{"formula": "FePt2", "sg": "#141", "case": "moments aligned ferromagnetically", "xc": "rMS-RPBEl", "magnetic moment per atom [μB per atom]": 1.29}
{"formula": "IrIn4", "sg": "#229", "case": "lattice fixed to that of FeIn4", "xc": "r²SCAN", "bulk modulus [GPa]": 125}
{"formula": "AuInGeSe4", "sg": "#82", "xc": "r²SCAN", "m_h* (harmonic average over directions) [m_0]": 0.507}
{"formula": "YGeTaO6", "sg": "#149", "xc": "SevenNet-l3i5 (machine-learned potential)", "elastic modulus C44 [GPa]": 69.03, "VRH Poisson's ratio": 0.306, "polycrystalline longitudinal sound velocity [km s⁻¹]": 6.136, "S-wave velocity of the polycrystalline material [km s⁻¹]": 3.242, "θ_D^el [K]": 464.5}
{"formula": "Y2C3N6", "sg": "R-3c", "case": "+3.6% biaxial strain in the (0001) plane", "xc": "PET-OMat-S (machine-learned potential)", "elastic strain energy [meV atom⁻¹]": 11.86, "average in-plane stress (σ_xx + σ_yy)/2 (tensile > 0) [GPa]": 3.134}
{"formula": "Zn2GeSiAs4", "sg": "I-42m", "xc": "MACE-MPA-0 (machine-learned potential)", "remark": "without LO-TO splitting", "highest phonon wavenumber at q = 0 (without LO–TO splitting) [cm^-1]": 361}
{"formula": "Ca2Au5Al2", "sg": "#123", "case": "(100) plane strained biaxially by +1%", "xc": "SG4", "volume [Å^3/atom]": 19.9}
{"formula": "orpiment (As2S3)", "sg": "#14", "case": "+2% biaxial strain parallel to (010), zero out-of-plane strain", "xc": "rev-vdW-DF2", "computed minimum direct energy gap [eV]": 1.858, "experimental value": "unstrained As2S3 (phase not stated): smallest direct gap = 2.9 eV (single crystal, 10 K, strong direct-transition edge, optical absorption)"}
{"formula": "Cd2Hg2SeTe3", "sg": "#156", "xc": "WC", "computed band gap [eV]": 0.00}
{"formula": "Bi2O2ClBr", "case": "two-dimensional structure", "xc": "r²SCAN", "electron affinity [eV]": 4.67}
{"formula": "ScIn2Se4", "sg": "#74", "xc": "PBEsol", "heat of formation [eV atom⁻¹]": -0.86}
{"formula": "FePtAl2", "sg": "#123", "xc": "r2SCAN-L", "volume [Å^3/atom]": 12.9}